## Mg3AsN in P63/mmc
r2SCAN results
elastic shear modulus: 57 GPa
E: 139 GPa

## LiVO₄H₂ in C2, monoclinic
r2SCAN+rVV10 results
elastic shear modulus: 16 GPa
E: 42 GPa

## Cu3AsS4 in P-43m
r2SCAN results
elastic shear modulus: 31 GPa
E: 83 GPa
lab value: Cu3AsS4 (phase not stated): shear modulus = 47.5 GPa (298 K, ultrasound), Young's modulus = 132 GPa (298 K)

## UCoSrBaO₆ in P4₂/n, tetragonal
r2SCAN+U results
elastic shear modulus: 49 GPa
E: 129 GPa

## RuNiTa₄C in F4̄3m, cubic
r2SCAN results
elastic shear modulus: 86 GPa
E: 232 GPa

## HfLuN₂ in R3̄m, rhombohedral
r2SCAN results
elastic shear modulus: 179 GPa
E: 429 GPa

## GaZn₁₀LiGe₈Se₁₆S₁₂ in C2, monoclinic
r2SCAN+rVV10 results
elastic shear modulus: 23 GPa
E: 59 GPa

## Au₄Pt₇Mg₃ in Cmmm, orthorhombic
r2SCAN results
elastic shear modulus: 56 GPa
E: 151 GPa

## TiPbO₄ in P2/c, monoclinic
r2SCAN+rVV10 results
elastic shear modulus: 71 GPa
E: 188 GPa

## Pd₄CaBaSi₄ in Pmma, orthorhombic
r2SCAN results
elastic shear modulus: 37 GPa
E: 97 GPa

## Sn₄Zn₄La₃Na in P6̄m2, hexagonal
PBEsol results
elastic shear modulus: 34 GPa
E: 84 GPa

## MoHgTe₂ in P6₃/mmc, hexagonal
r2SCAN+rVV10 results
elastic shear modulus: 15 GPa
E: 40 GPa